DFT results

Compound  System  Theory  Remark  Shortest C-H bond distance [angstrom]  Maximum bond distance r_max(C–H) [angstrom]  d_C-Pt [angstrom]  Smallest r(C–Mo) to a substrate atom [angstrom]  Longest C–Mo bond length to the surface [angstrom]  z − z(top heavy atom of the adsorbate-free surface) [angstrom]
clean Mo(110)  C atom (bonded to 3 H and Pt, and to 2 Mo of the surface) of intact adsorbed Pt(MeCp)Me3, surface coverage 0.89 nm⁻²  r2SCAN+rVV10  partly dissociated, with a bond stretched by over 18%  1.09  1.17  2.12  2.54  2.58  2.2